We ran DFT (PBEsol) on Li3AlF6 (space group R-3) and found that its density is 2.86 g/cm3.
When the (210) surface of Nb6SnBi (space group Pm-3) is calculated with DFT (PBEsol), the work function φ is 4.17 eV.
When Na5BrCl4 (space group R-3m) is calculated with r2SCAN meta-GGA, the density is 2.45 g/cm3, the energy relative to the most stable decomposition products is 4 meV atom⁻¹ and the E_coh per atom is 3.23 eV per atom.
When P2Se2S (space group P1) is calculated with r2SCAN+D4, the minimum optical phonon frequency at q = 0 is 41 cm⁻¹ and the highest phonon frequency at Γ with the non-analytical term correction is 468 cm⁻¹.
When ZrNiPt2 (space group P4/mmm) is calculated with DFT (PBEsol), the enthalpy of formation is -0.89 eV per atom.
We ran r2SCAN+rVV10 on Li4Ba3Sb4 (space group Immm) and found that its net magnetization is 0.00 Bohr magnetons per atom.
When LiAgBi (space group P-6m2) is calculated with DFT (PBEsol), the volume is 22.4 Å^3/atom.
When LaCl (space group P63/mmc) is calculated with r2SCAN meta-GGA, the line resistivity at 8 nm linewidth and 300 K (square cross-section, r2SCAN) is 22.8 micro-ohm cm.
When Mg6Ta2CdC (space group P-3m1) (wavelength: 532, thickness: 10) is calculated with DFT (PBEsol), the C*_ab is 4, the solar absorption efficiency of a flat surface is 21 %, the daylight transmission through a film of thickness 10 nm is 24 % and the width of the spectral range with hyperbolic behavior is 0.00 eV.
We ran an independent-particle absorption spectrum (r2SCAN, shifted to HSE06's gap) on CaAsS3 (space group P21/c) and found that its birefringence (λ = 589 nm) is 0.069, its n(589 nm) is 2.53 and its calculated blueshift of the optical absorption onset from the electronic band gap is 0.13 eV.
When CsRhCd4As2 (space group P4/mmm) is calculated with r2SCAN meta-GGA, the enthalpy of formation is -0.21 eV per atom.
When PtCuAl4 (space group P4/mmm) is calculated with r2SCAN meta-GGA, the enthalpy of formation is -0.59 eV per atom.
We ran DFT (PBEsol) on anti-CdI2-type Ti2O and found that its ratio of the largest to the smallest principal resistivity is 2.38, its phonon-limited electrical resistivity at 300 K in the lowest-resistivity direction is 14.02 micro-ohm cm and its line resistivity at 8 nm linewidth and 300 K (square cross-section) is 25.0 micro-ohm cm.
When Th2Sn (space group P63/mmc) is calculated with r2SCAN meta-GGA, the density is 10.70 g/cm3, the E_coh per atom is 5.50 eV per atom and the density of states at the Fermi level is 0.522 per eV per atom.
We ran G₀W₀@r2SCAN (with r2SCAN's spin-orbit coupling added) on Au2SO4 (space group I41/a) and found that its calculated G0W0+SOC direct band gap is 3.64 eV and its lowest direct bandgap relative to the fundamental bandgap (one-shot GW with spin-orbit interaction) is 0.00 eV.
We ran r2SCAN+rVV10 on CsMgAs (space group P4/nmm) and found that its calculated E_g (direct) is 1.52 eV.